Calculated properties

Within DFT-r2SCAN, Pb2TiSi2O8 (P4bm, no. 100) is found to have a magnetic moment of 0.0 μB per atom.
LiTiSCl3 (P2/m, no. 10) was studied in rev-vdW-DF2, where its volume equals 21 Å³ per atom.